First-principles data

Within r2SCAN meta-GGA, ScMo2N4 [Pnnm, orthorhombic] is found to have a magnetic moment per atom of 0.0 μB per atom.
Within vdW-DF3-opt2, LuBiSe3 [R3m, rhombohedral] is found to have a magnetic moment per atom of 0.0 μB per atom.